DFT results

Crystal; Symmetry; Functional; Result
Y2CuAl; P4/mmm; DFT (LDA); "N(E) within ~0.2 eV of E_F 0.695 states/eV per atom; mean carrier speed at the Fermi energy 3.241 10⁵ m/s"
Hf2ZrSe4Te2; Cm; BEEF-vdW; N(E) within ~0.2 eV of E_F 0.126 states/eV per atom
CO2; Fm-3m; N12-SX; "N(E) within ~0.2 eV of E_F 0.412 states/eV per atom; mean carrier speed at the Fermi energy 4.261 10⁵ m/s"
Ti-Pd compound TiPd; P4/nmm; WC; "N(E) within ~0.2 eV of E_F 1.085 states/eV per atom; mean carrier speed at the Fermi energy 2.559 10⁵ m/s"